| Crystal | Space group | Case | Theory | Remark | Result |
|---|---|---|---|---|---|
| zinc-blende gallium arsenide | F-43m | N_As-Si_Ga complex, global-minimum configuration found for each charge state | hybrid DFT (HSE06) | the pair may not be bound; a charge isn't stable at this strain | (+1/-1) transition level above the valence band maximum under +2% biaxial (001) in-plane strain, for the lowest-energy orientation 0.958 eV |
| cubic BAs | F-43m | Zn on B's site, in its lowest form at each charge | hybrid DFT (HSE06) | a charge isn't stable at this strain; not checked against measurements | (0/-1) transition level above the valence band maximum under +2% biaxial (001) in-plane strain, for the lowest-energy orientation -0.049 eV |